| compound | symmetry | case | method | remark | result |
|---|---|---|---|---|---|
| tetragonal Cu3BiS4 | I-42m | in the Cu3SbS4 lattice | HSE | - | density of states N(E) averaged over approximately EF ± 0.2 eV 0.292 states/eV per atom |
| CaCu2In | P4/mmm | - | DFT-LDA | - | V/N 17.7 Å^3/atom |
| trigonal Ca2Zn2O2SeTe | P3m1 | - | GGA-PBEsol | - | incompressibility 61 GPa |
| CaCu4In | F-43m | - | GGA-PBEsol | - | V/N 15.2 Å^3/atom |
| trigonal Ag2CuAl3 | P-3m1 | - | r²SCAN | - | ρ0λ along c 10.57 10⁻¹⁶ Ω m² |
| Mg3ZnSe4 | Amm2 | -2% biaxial strain in the (010) plane | r²SCAN | without LO-TO splitting | ω_max(Γ) 325 cm-1 |
| MgCo2In | Fm-3m | - | HSE | - | calculated band gap 0.00 eV |
| tetragonal Cu2CdZnO4 | I-42m | - | r²SCAN | without LO-TO splitting | ω_max(Γ) 561 cm-1 |